First-principles data

According to rVV10, As4SeS3Br4 (space group No. 8) (remark: doubtful: the cell and its end members may not have kept one structure) has an excess enthalpy over a mechanical mixture of P21/m AsSeBr and P21/m AsSBr of 1.061 meV/atom.